Calculated properties

formula; space group; case; functional; remark; result
μ-Nb6Co7; -; -; r2SCAN+SOC; -; "N(E) within ~0.4 eV of EF 1.008 states/eV per atom; maximum local spin moment 1.820 μB; highest atom-resolved orbital moment mL in absolute value 0.096 μB"
CrNi3; P63/mmc, hexagonal; -; r²SCAN; not the ground state; average volume per atom 11.0 Å^3/atom
ordered Mg0.5Zn0.5Se; R3m, rhombohedral; +2.4% biaxial strain in (10-10), no Poisson relaxation; HSE06; -; "average nearest-neighbor distance ⟨dNN⟩ 2.537 Å; shortest Zn nearest-neighbour distance 2.508 Å; d_max from Zn to its first coordination shell 2.550 Å"
RbReF6; Fm-3m, cubic; -; PBEsol; -; "crystal density 3.141 g/cm^3; average nearest-neighbor distance ⟨dNN⟩ 2.012 Å; unit-cell parameter a 9.343 Å; Rb-site bond length averaged over the 6 nearest neighbours 2.767 Å"